Computed values

r²SCAN run on AlBPSb (Pm, #6), -2% equibiaxial strain in (001) finished: reflectance (589 nm) = 33.49 %, refractive index n (λ = 589 nm) = 3.719, k at 589 nm = 0.314, refractive index n (λ = 193 nm) = 1.528, k at 193 nm = 2.861
r²SCAN run on Sc₃HfCo₄ (Pmmm, #47), alternating spin-up and spin-down (010) planes finished: near-Fermi-level density of states (DOS, window half-width ≈ 0.4 eV) = 0.525 states/eV per atom, maximum local spin moment = 0.893 μ_B
GGA-PBEsol run on Ge3STe2 (Cm) finished: bulk modulus K = 44 GPa
LDA run on Y₂MgAl (P4/mmm, #123) finished: E_form = -0.30 eV atom⁻¹
MACE-MPA-0 (machine-learned potential) run on CoNiCu3Al5 (P4mm) finished: lowest ω_opt(Γ) (< 0 if imaginary) = 77.16 cm⁻¹
r²SCAN run on Mn3CoNi4 (P4/mmm), +3% biaxial strain in the (001) plane, other dimensions held finished: net magnetic moment μ = 1.94 μB per atom
r2SCAN+D3(BJ)-ATM run on Y6In3O2 (I4/mmm), +2.4% biaxial strain in the (001) plane, other dimensions held finished: near-Fermi-level density of states (DOS, window half-width ≈ 0.4 eV) = 0.474 states/eV per atom, strain energy per atom = 13.89 meV/atom, mean in-plane normal stress in the tension-positive convention = 3.619 GPa
PET-OMat-S (machine-learned potential) run on YPd₂Al₃ (P6/mmm, #191) finished: bulk modulus K = 113 GPa
GGA-PBEsol run on MnPt₆Ni (P4/mmm, #123) finished: theoretical density = 18.75 g cm⁻³, ⟨dNN⟩ = 2.713 Å, a-axis length = 3.843 Å, lattice parameter c = 7.702 Å, average distance from the Mn site to its 12 nearest neighbors = 2.725 Å
r²SCAN run on TiMo₂SiN₂ (P4mm, #99) finished: a-axis length = 2.850 Å, lattice parameter c = 8.919 Å, theoretical density = 6.782 g cm⁻³, ⟨dNN⟩ = 2.221 Å
r2SCAN+rVV10 run on CuP₂MoSe₆ (C2/m, #12) finished: net magnetic moment μ = 0.04 μB per atom
GGA-PBEsol run on ZrTi₂PdNi₃P₄ (Pm, #6), -1.5% equibiaxial strain in (001) finished: mean atomic volume = 13.6 Å^3/atom
GGA-PBEsol run on HfMnCoPt (Pmmm, #47) finished: mean atomic volume = 14.3 Å^3/atom
HSE run on SrCu₄Sn₂ (I4/mcm, #140), -1.2% equibiaxial strain in (001) finished: calculated bandgap energy = 0.00 eV
MACE-MPA-0 (machine-learned potential) run on RbNaZnO₂ (C2/c, #15) finished: E_form = -1.45 eV atom⁻¹
BEEF-vdW run on NdAs₂O₄Cl (P4/mmm, #123) (remark: doubtful: the average over energy may be far from the value at the Fermi level itself, and can even change the other way) finished: near-Fermi-level density of states (DOS, window half-width ≈ 0.2 eV) = 0.603 states/eV per atom
HSE run on TaNbCo5Ni (P4/mmm) finished: mean atomic volume = 11.6 Å^3/atom
r2SCAN+D3(BJ) run on Mo₃PtS₇Te (Pm, #6), uniaxial [100] strain of +2.4%, laterally clamped finished: ⟨dNN⟩ = 2.411 Å, shortest Te–X distance (X in the first shell) = 2.719 Å, longest Te bond length in the first coordination shell = 2.736 Å
M06-SX run on V₄Mo₃Ru₂ (P3̄m1, #164) finished: calculated bandgap energy = 0.00 eV
GGA-PBEsol run on ordered ReSTe₀.₅Se₀.₅ (Imm2, #44) finished: E_form = -0.46 eV atom⁻¹
r2SCAN+SOC run on Ga₅Sb₂AsS₃ (Pmm2, #25) finished: effective mass of electrons = 0.22 m0
HSE run on WAs₂ (Cmc2₁, #36) finished: near-Fermi-level density of states (DOS, window half-width ≈ 0.2 eV) = 0.115 states/eV per atom
rev-vdW-DF2 run on Pb₂HgS₂Br₂ (C2/m, #12) finished: Debye temperature ΘD from the average sound velocity = 131.3 K
MACE-MPA-0 (machine-learned potential) run on Co₃Au₃Sn₂ (P4̄m2, #115) finished: Hill shear modulus = 30.13 GPa, Young's modulus (Voigt–Reuss–Hill average) = 83.91 GPa, VRH Poisson's ratio = 0.392, aggregate compressional wave velocity VP = 3.624 km/s, transverse wave speed cT in a polycrystalline solid = 1.525 km/s, Debye temperature ΘD from the average sound velocity = 203.3 K